Relaxed structures from a DFT study of CoAl (Pm-3m); under a constant hydrostatic pressure of 4 GPa, in tension along [111]

They can include metastable forms, forms that only their symmetry keeps from distorting, and reference structures, such as a clean host or a free molecule. Many lattices were held, and may come from another functional.

The crystal (CoAl), relaxed in r2SCAN with its tensile strain held at 1% and its other strains free, under a hydrostatic pressure of 4 GPa:
{"group": "R-3m", "cell": {"a": 3.955, "c": 4.901}, "sites": [["Al", "3b", 0, 0, 0.5], ["Co", "3a", 0, 0, 0]]}

The crystal (CoAl), relaxed in r2SCAN with its tensile strain held at 2.5% and its other strains free, under a hydrostatic pressure of 4 GPa:
{"group": "R-3m", "cell": {"a": 3.944, "c": 4.974}, "sites": [["Al", "3b", 0, 0, 0.5], ["Co", "3a", 0, 0, 0]]}

The crystal (CoAl), relaxed in r2SCAN with its tensile strain held at 5% and its other strains free, under a hydrostatic pressure of 4 GPa:
{"group": "R-3m", "cell": {"a": 3.926, "c": 5.096}, "sites": [["Al", "3b", 0, 0, 0.5], ["Co", "3a", 0, 0, 0]]}

The crystal (CoAl), relaxed in r2SCAN with its tensile strain held at 7.5% and its other strains free, under a hydrostatic pressure of 4 GPa:
{"group": "R-3m", "cell": {"a": 3.909, "c": 5.217}, "sites": [["Al", "3b", 0, 0, 0.5], ["Co", "3a", 0, 0, 0]]}

The crystal (CoAl), relaxed in r2SCAN with its tensile strain held at 10% and its other strains free, under a hydrostatic pressure of 4 GPa:
{"group": "R-3m", "cell": {"a": 3.89, "c": 5.338}, "sites": [["Al", "3b", 0, 0, 0.5], ["Co", "3a", 0, 0, 0]]}

The crystal (CoAl), relaxed in r2SCAN with its tensile strain held at 12.5% and its other strains free, under a hydrostatic pressure of 4 GPa:
{"group": "R-3m", "cell": {"a": 3.872, "c": 5.46}, "sites": [["Al", "3b", 0, 0, 0.5], ["Co", "3a", 0, 0, 0]]}

The crystal (CoAl), relaxed in r2SCAN with its tensile strain held at 15% and its other strains free, under a hydrostatic pressure of 4 GPa:
{"group": "R-3m", "cell": {"a": 3.854, "c": 5.581}, "sites": [["Al", "3b", 0, 0, 0.5], ["Co", "3a", 0, 0, 0]]}

The crystal (CoAl), relaxed in r2SCAN with its tensile strain held at 17.5% and its other strains free, under a hydrostatic pressure of 4 GPa:
{"group": "R-3m", "cell": {"a": 3.835, "c": 5.702}, "sites": [["Al", "3b", 0, 0, 0.5], ["Co", "3a", 0, 0, 0]]}

The crystal (CoAl), relaxed in r2SCAN with its tensile strain held at 20% and its other strains free, under a hydrostatic pressure of 4 GPa:
{"group": "R-3m", "cell": {"a": 3.818, "c": 5.824}, "sites": [["Al", "3b", 0, 0, 0.5], ["Co", "3a", 0, 0, 0]]}

The crystal (CoAl), relaxed in r2SCAN with its tensile strain held at 22.5% and its other strains free, under a hydrostatic pressure of 4 GPa:
{"group": "R-3m", "cell": {"a": 3.799, "c": 5.945}, "sites": [["Al", "3b", 0, 0, 0.5], ["Co", "3a", 0, 0, 0]]}

The crystal (CoAl), relaxed in r2SCAN with its tensile strain held at 25% and its other strains free, under a hydrostatic pressure of 4 GPa:
{"group": "R-3m", "cell": {"a": 3.781, "c": 6.066}, "sites": [["Al", "3b", 0, 0, 0.5], ["Co", "3a", 0, 0, 0]]}

The crystal (CoAl), relaxed in r2SCAN with its tensile strain held at 30% and its other strains free, under a hydrostatic pressure of 4 GPa:
{"group": "R-3m", "cell": {"a": 3.744, "c": 6.309}, "sites": [["Al", "3b", 0, 0, 0.5], ["Co", "3a", 0, 0, 0]]}

The crystal (CoAl), relaxed in r2SCAN with its tensile strain held at 32.5% and its other strains free, under a hydrostatic pressure of 4 GPa:
{"group": "R-3m", "cell": {"a": 3.725, "c": 6.43}, "sites": [["Al", "3b", 0, 0, 0.5], ["Co", "3a", 0, 0, 0]]}

The crystal (CoAl), relaxed in r2SCAN with its tensile strain held at 27.5% and its other strains free, under a hydrostatic pressure of 4 GPa:
{"group": "R-3m", "cell": {"a": 3.763, "c": 6.188}, "sites": [["Al", "3b", 0, 0, 0.5], ["Co", "3a", 0, 0, 0]]}

The crystal (CoAl), relaxed in PBEsol with its tensile strain held at 1% and its other strains free, under a hydrostatic pressure of 4 GPa:
{"group": "R-3m", "cell": {"a": 3.96, "c": 4.908}, "sites": [["Al", "3b", 0, 0, 0.5], ["Co", "3a", 0, 0, 0]]}

The crystal (CoAl), relaxed in PBEsol with its tensile strain held at 2.5% and its other strains free, under a hydrostatic pressure of 4 GPa:
{"group": "R-3m", "cell": {"a": 3.948, "c": 4.981}, "sites": [["Al", "3b", 0, 0, 0.5], ["Co", "3a", 0, 0, 0]]}

The crystal (CoAl), relaxed in PBEsol with its tensile strain held at 5% and its other strains free, under a hydrostatic pressure of 4 GPa:
{"group": "R-3m", "cell": {"a": 3.929, "c": 5.102}, "sites": [["Al", "3b", 0, 0, 0.5], ["Co", "3a", 0, 0, 0]]}

The crystal (CoAl), relaxed in PBEsol with its tensile strain held at 7.5% and its other strains free, under a hydrostatic pressure of 4 GPa:
{"group": "R-3m", "cell": {"a": 3.91, "c": 5.224}, "sites": [["Al", "3b", 0, 0, 0.5], ["Co", "3a", 0, 0, 0]]}

The crystal (CoAl), relaxed in PBEsol with its tensile strain held at 10% and its other strains free, under a hydrostatic pressure of 4 GPa:
{"group": "R-3m", "cell": {"a": 3.891, "c": 5.345}, "sites": [["Al", "3b", 0, 0, 0.5], ["Co", "3a", 0, 0, 0]]}

The crystal (CoAl), relaxed in PBEsol with its tensile strain held at 12.5% and its other strains free, under a hydrostatic pressure of 4 GPa:
{"group": "R-3m", "cell": {"a": 3.872, "c": 5.467}, "sites": [["Al", "3b", 0, 0, 0.5], ["Co", "3a", 0, 0, 0]]}

The crystal (CoAl), relaxed in PBEsol with its tensile strain held at 15% and its other strains free, under a hydrostatic pressure of 4 GPa:
{"group": "R-3m", "cell": {"a": 3.853, "c": 5.588}, "sites": [["Al", "3b", 0, 0, 0.5], ["Co", "3a", 0, 0, 0]]}

The crystal (CoAl), relaxed in PBEsol with its tensile strain held at 17.5% and its other strains free, under a hydrostatic pressure of 4 GPa:
{"group": "R-3m", "cell": {"a": 3.833, "c": 5.71}, "sites": [["Al", "3b", 0, 0, 0.5], ["Co", "3a", 0, 0, 0]]}

The crystal (CoAl), relaxed in PBEsol with its tensile strain held at 20% and its other strains free, under a hydrostatic pressure of 4 GPa:
{"group": "R-3m", "cell": {"a": 3.813, "c": 5.831}, "sites": [["Al", "3b", 0, 0, 0.5], ["Co", "3a", 0, 0, 0]]}

The crystal (CoAl), relaxed in PBEsol with its tensile strain held at 22.5% and its other strains free, under a hydrostatic pressure of 4 GPa:
{"group": "R-3m", "cell": {"a": 3.795, "c": 5.953}, "sites": [["Al", "3b", 0, 0, 0.5], ["Co", "3a", 0, 0, 0]]}

The crystal (CoAl), relaxed in PBEsol with its tensile strain held at 27.5% and its other strains free, under a hydrostatic pressure of 4 GPa:
{"group": "R-3m", "cell": {"a": 3.757, "c": 6.196}, "sites": [["Al", "3b", 0, 0, 0.5], ["Co", "3a", 0, 0, 0]]}

The crystal (CoAl), relaxed in PBEsol with its tensile strain held at 30% and its other strains free, under a hydrostatic pressure of 4 GPa:
{"group": "R-3m", "cell": {"a": 3.738, "c": 6.317}, "sites": [["Al", "3b", 0, 0, 0.5], ["Co", "3a", 0, 0, 0]]}

The crystal (CoAl), relaxed in PBEsol with its tensile strain held at 32.5% and its other strains free, under a hydrostatic pressure of 4 GPa:
{"group": "R-3m", "cell": {"a": 3.717, "c": 6.438}, "sites": [["Al", "3b", 0, 0, 0.5], ["Co", "3a", 0, 0, 0]]}

The crystal (CoAl), relaxed in PBEsol with its tensile strain held at 25% and its other strains free, under a hydrostatic pressure of 4 GPa:
{"group": "R-3m", "cell": {"a": 3.776, "c": 6.074}, "sites": [["Al", "3b", 0, 0, 0.5], ["Co", "3a", 0, 0, 0]]}

The crystal (CoAl), relaxed in RPBE with its tensile strain held at 1% and its other strains free, under a hydrostatic pressure of 4 GPa:
{"group": "R-3m", "cell": {"a": 4.025, "c": 4.989}, "sites": [["Al", "3b", 0, 0, 0.5], ["Co", "3a", 0, 0, 0]]}

The crystal (CoAl), relaxed in RPBE with its tensile strain held at 2.5% and its other strains free, under a hydrostatic pressure of 4 GPa:
{"group": "R-3m", "cell": {"a": 4.014, "c": 5.063}, "sites": [["Al", "3b", 0, 0, 0.5], ["Co", "3a", 0, 0, 0]]}

The crystal (CoAl), relaxed in RPBE with its tensile strain held at 5% and its other strains free, under a hydrostatic pressure of 4 GPa:
{"group": "R-3m", "cell": {"a": 3.994, "c": 5.186}, "sites": [["Al", "3b", 0, 0, 0.5], ["Co", "3a", 0, 0, 0]]}

The crystal (CoAl), relaxed in RPBE with its tensile strain held at 7.5% and its other strains free, under a hydrostatic pressure of 4 GPa:
{"group": "R-3m", "cell": {"a": 3.975, "c": 5.31}, "sites": [["Al", "3b", 0, 0, 0.5], ["Co", "3a", 0, 0, 0]]}

The crystal (CoAl), relaxed in RPBE with its tensile strain held at 10% and its other strains free, under a hydrostatic pressure of 4 GPa:
{"group": "R-3m", "cell": {"a": 3.956, "c": 5.433}, "sites": [["Al", "3b", 0, 0, 0.5], ["Co", "3a", 0, 0, 0]]}

The crystal (CoAl), relaxed in RPBE with its tensile strain held at 12.5% and its other strains free, under a hydrostatic pressure of 4 GPa:
{"group": "R-3m", "cell": {"a": 3.937, "c": 5.557}, "sites": [["Al", "3b", 0, 0, 0.5], ["Co", "3a", 0, 0, 0]]}

The crystal (CoAl), relaxed in RPBE with its tensile strain held at 15% and its other strains free, under a hydrostatic pressure of 4 GPa:
{"group": "R-3m", "cell": {"a": 3.918, "c": 5.68}, "sites": [["Al", "3b", 0, 0, 0.5], ["Co", "3a", 0, 0, 0]]}

The crystal (CoAl), relaxed in RPBE with its tensile strain held at 17.5% and its other strains free, under a hydrostatic pressure of 4 GPa:
{"group": "R-3m", "cell": {"a": 3.898, "c": 5.804}, "sites": [["Al", "3b", 0, 0, 0.5], ["Co", "3a", 0, 0, 0]]}

The crystal (CoAl), relaxed in RPBE with its tensile strain held at 20% and its other strains free, under a hydrostatic pressure of 4 GPa:
{"group": "R-3m", "cell": {"a": 3.879, "c": 5.927}, "sites": [["Al", "3b", 0, 0, 0.5], ["Co", "3a", 0, 0, 0]]}

The crystal (CoAl), relaxed in RPBE with its tensile strain held at 22.5% and its other strains free, under a hydrostatic pressure of 4 GPa:
{"group": "R-3m", "cell": {"a": 3.861, "c": 6.051}, "sites": [["Al", "3b", 0, 0, 0.5], ["Co", "3a", 0, 0, 0]]}

The crystal (CoAl), relaxed in RPBE with its tensile strain held at 27.5% and its other strains free, under a hydrostatic pressure of 4 GPa:
{"group": "R-3m", "cell": {"a": 3.824, "c": 6.298}, "sites": [["Al", "3b", 0, 0, 0.5], ["Co", "3a", 0, 0, 0]]}

The crystal (CoAl), relaxed in RPBE with its tensile strain held at 30% and its other strains free, under a hydrostatic pressure of 4 GPa:
{"group": "R-3m", "cell": {"a": 3.804, "c": 6.421}, "sites": [["Al", "3b", 0, 0, 0.5], ["Co", "3a", 0, 0, 0]]}

The crystal (CoAl), relaxed in RPBE with its tensile strain held at 32.5% and its other strains free, under a hydrostatic pressure of 4 GPa:
{"group": "R-3m", "cell": {"a": 3.784, "c": 6.545}, "sites": [["Al", "3b", 0, 0, 0.5], ["Co", "3a", 0, 0, 0]]}

The crystal (CoAl), relaxed in RPBE with its tensile strain held at 25% and its other strains free, under a hydrostatic pressure of 4 GPa:
{"group": "R-3m", "cell": {"a": 3.842, "c": 6.174}, "sites": [["Al", "3b", 0, 0, 0.5], ["Co", "3a", 0, 0, 0]]}
